Calculated properties

Q: What does r2SCAN give for La6Zn5In [Cmmm]?
A: The computed band gap is 0.0 eV.

Q: What does r2SCAN give for Cr2ScKO8 [P-3m1, No. 164]?
A: The computed band gap is 2.6 eV.